Computed values

Within r2SCAN, ordered BaScCuTe$_{0.5}$Se$_{2.5}$ [Amm2] is found to have a heat of formation of -1.66 eV/atom.
Within r2SCAN+D3(BJ)-ATM+SOC, AlCu$_{2}$Zr$_{5}$ [I4/mmm] (remark: doubtful: it includes the strain energy of another functional's geometry) is found to have a heat of formation of -0.21 eV/atom.
Within r2SCAN, Fe$_{4}$Ni$_{2}$Pt$_{3}$ [C2/m] (remark: doubtful: it includes the strain energy of another functional's geometry) is found to have a heat of formation of -0.23 eV/atom.
Within HSE06, FePt$_{2}$W [I4/mmm] (remark: doubtful: it includes the strain energy of another functional's geometry) is found to have a heat of formation of -0.26 eV/atom.